## interstitial C atom at the (310) boundary of a Σ5 [001] symmetric tilt bicrystal of CsCl-type NiAl, number of solute atoms per unit GB area = 1.29 nm⁻²
DFT-PBEsol results
remark: not checked against measurements
segregation energy from the same sort of site in bulk NiAl (negative if bound) (most stable site): -1.96 eV